gaseous ZrCpH3⁻, doublet, anion of: (cyclopentadienyl)trihydridozirconium by ωB97X-D3(BJ) → lowest Hirshfeld atomic spin population of any monatomic H ligand on the central Zr 0.01, highest net Hirshfeld spin carried by any one H atom bonded only to the central Zr 0.02